Compound  Case  Method  Remark  ¹¹⁵In quadrupole coupling C_Q (eQV_zz/h) [MHz]  Electric field gradient asymmetry parameter
low-density amorphous InGaZnO4 (5.53 g/cm³)  In atom (bonded to 5 O; 2.70 Å from the defect) at interstitial H (charge -1; as a hydroxyl; nearest metals Ga at 2.4 Å, In at 2.6 Å, In at 2.7 Å, Ga at 2.7 Å and Ga at 2.9 Å)  r2SCAN  such values missed their lab check, which had only other elements; a learned potential made the glass; metals trap two of the electrons, and in HSE06 such forms are almost never as stable as charge +1  197  0.51